DFT results

Calculations on the step along [001] on the (110) surface of RuAl (space group Pm-3m) (unreconstructed, one layer high, from the vicinal (210) surface with terraces 6.3 Å wide, second lowest-energy edge termination in PBEsol at midway chemical potentials, whose least coordinated atom is Ru with 8 neighbours, with 0.5 fewer Al atoms per period than the crystal and its terraces would have) with DFT-PBEsol (remark: such dipoles came out smaller than the few measured ones) yield a step dipole per period along the edge (positive values lower the work function) of 0.151 D.
With r2SCAN-D4/SMD//B3LYP-D4, we obtain for the cleavage of the SiF-Si backbond by HF2⁻ in water at a corner of the H-capped Si10 cage model of Si(111) (with 3 extra explicit water molecules and 1 M etchant, via an associative route) (remark: this method missed its lab check) a Gibbs free energy of the reactant complex relative to the separated reactants at 25 °C of 29.1 kJ mol⁻¹, a G_rel of the 1st TS (forming Si–F bond, 25 °C, zero at separated reactants) of 42.7 kJ mol⁻¹, a free energy of intermediate 1 (adduct) at 25 °C with respect to the separated reactants of 32.6 kJ mol⁻¹, a Gibbs energy of the 2nd intermediate with respect to the infinitely separated reactants at 25 °C (bond ruptured, new group attached to the centre) of 63.7 kJ mol⁻¹, a Gibbs free energy of TS3 (2 H transfers) relative to the separated reactants at 25 °C of 74.6 kJ mol⁻¹ and a ΔGPC relative to isolated reactants (T = 25 °C) of -73.0 kJ mol⁻¹.
With HSE06 (partly with r2SCAN force constants) + T-matrix and Boltzmann transport, we obtain for Na on Si's site in 4H-SiC (space group P63mc) (4H polytype, quasi-cubic (k) Si site, charge -3, no free-carrier scattering, averaged over directions) (remark: the same calculation in r2SCAN missed its lab check on dopants that give free carriers; the defect's scattering is probably a little low; from a small supercell, whose images affect the defect strongly) a lattice thermal conductivity κL (300 K, 1e17 defects/cm³) of 470 W/(m K), a 300 K lattice thermal conductivity at a defect density of 1E18 cm-3 of 460 W/(m K), a phononic thermal conductivity at 300 K with 1 × 10¹⁹ defects per cubic centimetre of 395 W/(m K), a lattice thermal conductivity (LTC) with 1 × 10^20 defects/cm^3 at T = 300 K of 235 W/(m K) and a lattice thermal conductivity (LTC) with 1 × 10^21 defects/cm^3 at T = 300 K of 101 W/(m K).
With DFT-HSE06, we obtain for the N-vacancy pair (N_O–Va_O) in HfO2 (hafnium oxide) (space group Pca2_1, #29) (ground-state configuration along the migration path) (remark: a rival form or path lies close; not checked against measurements) a lowest diagonal component of the elastic dipole tensor in its principal axes, for charge state -1 and a Fermi level at the valence band edge (positive if it swells the crystal) of -1.2 eV, an intermediate principal component of the defect elastic dipole in charge state -1, Fermi energy at the valence-band maximum, positive for a defect that expands the host of -0.3 eV and a maximum eigenvalue of the elastic dipole tensor Pij for q = -1 and EF = E_VBM (positive = expansive) of 4.1 eV.
With B2GP-PLYP-D3(BJ)//ωB97X-D3(BJ), we obtain for the gas-phase dissociative ionization e⁻ + SiMeCl3 → SiCl3 + CH3⁺ + 2 e⁻ (remark: not checked against measurements) a 0 K thermochemical threshold energy of 13.70 eV.
Calculations on an O atom (bonded to 1 In, 1 Ga and 2 Zn; 3.09 Å from the defect) at interstitial H (charge -1; as H on metal; nearest metals Ga at 1.6 Å, Zn at 2.3 Å, Zn at 2.5 Å, In at 3.1 Å and Ga at 3.1 Å) in amorphous InGaZnO4 (cooled at 270 K/ps) with HSE06 on r2SCAN geometries (remark: such values missed their lab check; a learned potential made the glass; usually not the lowest form at this charge) yield a ¹⁷O QCC (C_Q) of 2.96 MHz.
With DFT (LDA), we obtain for Ba-site-substituted BaZrO3 in the perovskite structure (6 Ca per 8 f.u.) (single SQS cell, stress σ = 0, SG P42mc, pseudocubic setting with a ≤ b ≤ c) (remark: not checked against measurements; the perovskite cell's tilts and polarity may come from its cation order; includes local shifts around the defects) a mean polar off-centring of zirconium along the a axis of 0.081 Å, a mean Zr polar displacement ⟨ub⟩ of 0.000 Å and an average Zr polar off-centering along c of 0.000 Å.
Calculations on a vacancy of Si next to interstitial H in diamond cubic Si (space group Fd-3m) (charge 0, spin 1/2, about Cs symmetry, nucleus: Si with 4 Si at 2.36 Å, 3.8 Å from the atom with the most spin) with DFT-HSE06 (remark: the isotropic part lacks core polarization) yield a smallest-magnitude principal value of the ²⁹Si hyperfine tensor of -22.2 MHz, an intermediate-magnitude principal value of the ²⁹Si hyperfine tensor of -23.2 MHz and a silicon-29 hyperfine interaction along the principal axis of strongest coupling of -37.1 MHz.
Calculations on a Zn atom (neighbours O at 1.85, 1.94, 1.99 and 2.28 Å; nearest metal Zn at 2.78 Å; 2.86 Å from the defect) at an O vacancy (charge +2; the missing O was bonded to 1 In, 1 Ga and 2 Zn; nearest metals Zn at 2.6 Å, Zn at 2.9 Å, Ga at 3.1 Å, In at 3.1 Å and In at 3.4 Å) in amorphous 3:1:2 indium-gallium-zinc oxide with HSE06 ΔSCF on r2SCAN geometries (remark: not checked against measurements; a learned potential made the glass; includes a lasting rearrangement of the glass; without the cell's charged background, about 0.2 eV higher per unit of positive charge) yield a Zn 2p core-level shift (CLS) from the mean Zn binding energy in the pristine film of 0.49 eV.
Calculations on a Zn interstitial defect in zincblende GeSi (space group F-43m, #216) (ordered structure, neutral defects at 1 × 10²⁰ cm⁻³, 300 K, RTA) with PBEsol (partly with r2SCAN force constants) + T-matrix and Boltzmann transport (remark: the same calculation in r2SCAN missed its lab check; from a small supercell, whose images affect the defect strongly; the real, disordered material conducts heat much less well) yield a phonon frequency at 50% cumulative lattice thermal conductivity of 1.3 THz and a MFP below which phonons contribute 50% of the lattice thermal conductivity of 860 nm.
Calculations on the gas-phase ion-pair formation e⁻ + TaO(OH)3 → Ta(OH)3⁺ + O⁻ + e⁻ with CCSD(T)//ωB97X-D3(BJ) (remark: not checked against measurements) yield a 0 K thermochemical threshold energy of 13.00 eV.
Calculations on Y incorporated on the Al sublattice in α-Al2O3 (space group R-3c, #167) (charge +1, spin 1/2, about C1 symmetry, nucleus: Al with 6 O at 1.84 to 1.96 Å, 1.94 Å from the atom with the most spin) with DFT-HSE06 (remark: the isotropic part lacks core polarization) yield an a_iso(²⁷Al) of -15.6 MHz and an axial part b of the aluminum-27 hyperfine interaction (A∥ = A_iso + 2b) of 1.65 MHz.